First-principles data

Crystal & Method & Remark & E$_{elec}$(products) − E$_{elec}$(reactants) [eV] & ΔG$_{rxn}$ (200 °C, each gas at 1 bar) [eV] & ΔG$_{rxn}$ (300 °C, each gas at 1 bar) [eV] & ΔG$_{rxn}$ (400 °C, each gas at 1 bar) [eV] \\
\hline
reaction 2 Co(CH2CHCH2)(CO)3(g) + SiH2Cl2(g) → Co2Si(s) + C2H4(g) + 2 C2H2(g) + 6 CO(g) + H2(g) + 2 HCl(g) & optB88-vdW//rev-vdW-DF2 & this method missed its lab check, putting depositions too far uphill & 9.84 & 3.03 & 1.78 & 0.53 \\